[PBEsol] HfTi2V2N5 [No. 139], Zr on the Hf site, substituted fraction x = 1/5 (remark: doubtful: this method may have relaxed the cell to another structure than the given one): mean density of states in a window of roughly ±0.4 eV centred on E_F = 0.574 states/eV per atom
[HSE06] ordered Mg0.5Zn0.375Hg0.125F [No. 166]: mean density of states in a window of roughly ±0.4 eV centred on E_F = 0.112 states/eV per atom